DFT results

At the a search for other structures (r2SCAN+rVV10, from learned potentials' guesses) level, LaInSb2 (P21/m) shows an energy above this phase of the most stable alternative polymorph from a structure search of 8 meV/atom.